HSE06 gives orthorhombic Sr₂SnSe₃F₂ (Pnma) a computed direct gap Eg^dir of 2.47 eV, a computed SOC-corrected band gap of 2.34 eV and a computed spin-orbit-corrected direct band-gap energy of 2.34 eV. Experimentally, Sr2SnSe3F2 (orthorhombic) has a band gap of 2.24 eV.
r2SCAN+rVV10 gives Pb4TeBr6 (Cm) a computed direct gap Eg^dir of 2.06 eV and a computed SOC-corrected band gap of 1.32 eV.
r2SCAN+U predicts that RbK2CrF8 (P2/m) has a computed direct gap Eg^dir of 1.25 eV.
HSE06 predicts that orthorhombic TlO(OH) (Pmn2₁) has a computed direct gap Eg^dir of 1.17 eV, a computed SOC-corrected band gap of 1.14 eV and a computed spin-orbit-corrected direct band-gap energy of 1.15 eV.
HSE06 gives monoclinic Na₂Cu(CO₃)₂·3H₂O (P2₁/c) a computed direct gap Eg^dir of 4.27 eV.
HSE06 gives monoclinic Ag₂NiInF₈ (silver nickel indium fluoride) (P2/m) a computed direct gap Eg^dir of 0.33 eV.
HSE06 gives NaPrO2 (I41/amd) (remark: 4f levels left out) a computed direct gap Eg^dir of 4.78 eV.
HSE06 predicts that orthorhombic PtU₂S₄ (platinum uranium sulfide) (Fdd2) has a computed direct gap Eg^dir of 1.49 eV.
HSE06 predicts that triclinic C₉H₁₂O₅ (P1̄) has a computed direct gap Eg^dir of 6.20 eV and a computed SOC-corrected band gap of 6.20 eV.
GW (G₀W₀@r2SCAN) gives tetragonal Rb₂NaNiF₆ (rubidium sodium nickel fluoride) (I4/mmm) a computed direct gap Eg^dir of 3.78 eV, a computed SOC-corrected band gap of 3.78 eV, an energy separation between the spin-up and spin-down valence band maxima of 0.26 eV, an energy separation between the spin-up and spin-down conduction band minima of 1.02 eV, a VBM quasiparticle weight Z of 0.73 and a quasiparticle renormalization factor Z at the CBM of 0.71.
HSE06 predicts that tetragonal Cs₃Mg₂Br₅Cl₂ (I4/mmm) has a computed direct gap Eg^dir of 4.89 eV and a computed SOC-corrected band gap of 4.54 eV.
HSE06 gives orthorhombic AcAmZr₂O₇ (actinium americium zirconium oxide) (Imma) a computed direct gap Eg^dir of 3.29 eV.
HSE06 predicts that Sr4GaON3 (Pbca) has a computed direct gap Eg^dir of 2.29 eV and a computed SOC-corrected band gap of 2.27 eV.
HSE06 gives orthorhombic BaSr₂As₄ (barium strontium arsenide) (Fdd2) a computed direct gap Eg^dir of 1.31 eV and a computed SOC-corrected band gap of 1.11 eV.
HSE06 predicts that trigonal HgB₂C₈N₈ (P3̄m1) has a computed direct gap Eg^dir of 6.42 eV, a computed SOC-corrected band gap of 6.28 eV and a computed spin-orbit-corrected direct band-gap energy of 6.28 eV.
HSE06 gives monoclinic BaSr₂TcO₆ (barium strontium technetium oxide) (Pc) a computed direct gap Eg^dir of 1.23 eV.
r²SCAN predicts that trigonal SrHgCdF₆ (strontium mercury cadmium fluoride) (P3̄1c) has a computed direct gap Eg^dir of 3.43 eV and a computed SOC-corrected band gap of 3.27 eV.
HSE06 gives trigonal FrPtTeO₆ (P312) a computed direct gap Eg^dir of 1.17 eV.
r²SCAN gives CaGeSe2 (Pmc21) a computed direct gap Eg^dir of 0.80 eV.
HSE06 predicts that trigonal CaZn₂P₂ (calcium zinc phosphide) (P3̄m1) has a computed direct gap Eg^dir of 1.93 eV and a computed SOC-corrected band gap of 1.51 eV.
HSE06 gives Li3GaGeO5 (Pna21) a computed direct gap Eg^dir of 5.29 eV and a computed SOC-corrected band gap of 5.29 eV.
HSE06 gives tetragonal K₂CuF₄ (potassium copper fluoride) (I4/mmm) a computed direct gap Eg^dir of 3.79 eV.
HSE06 predicts that monoclinic RaGd₂F₈ (radium gadolinium fluoride) (C2/m) has a computed direct gap Eg^dir of 9.12 eV and a computed SOC-corrected band gap of 8.78 eV.
r²SCAN predicts that RbNa3WO5 (C2/m) has a computed direct gap Eg^dir of 4.22 eV and a computed SOC-corrected band gap of 4.15 eV.
HSE06 gives Sc4Zr3O12 (P-1) a computed direct gap Eg^dir of 5.87 eV and a computed SOC-corrected band gap of 5.82 eV.
HSE06 gives rhombohedral Na₃U₃NpN₈ (sodium uranium neptunium nitride) (R3̄m) a computed direct gap Eg^dir of 2.50 eV.
GW (G₀W₀@r2SCAN) gives bismuthinite (Bi2S3) (Pnma) a computed direct gap Eg^dir of 2.01 eV, a VBM quasiparticle weight Z of 0.75, a quasiparticle renormalization factor Z at the CBM of 0.79, a computed SOC-corrected band gap of 1.49 eV and a computed spin-orbit-corrected direct band-gap energy of 1.52 eV. In the lab, it shows a band gap of 1.3 eV (orthorhombic). In the lab, Bi2S3 (Pnma) shows a smallest direct gap of 1.7 eV (electrodeposited film).
HSE06 gives rhombohedral Bi₂PoSe₂ (R3m) a computed direct gap Eg^dir of 0.65 eV and a computed SOC-corrected band gap of 0.00 eV.
HSE06 predicts that C7H6Cl2O3S (P-1) has a computed direct gap Eg^dir of 3.68 eV and a computed SOC-corrected band gap of 3.60 eV.
HSE06 gives tetragonal RbK(OH)₂ (I4/m) a computed direct gap Eg^dir of 5.77 eV and a computed SOC-corrected band gap of 5.76 eV.
r2SCAN+rVV10 predicts that KTl4I5 (Immm) has a computed direct gap Eg^dir of 2.61 eV and a computed SOC-corrected band gap of 2.19 eV.
HSE06 gives Nb3Si(PO4)6 (R3) a computed direct gap Eg^dir of 1.19 eV.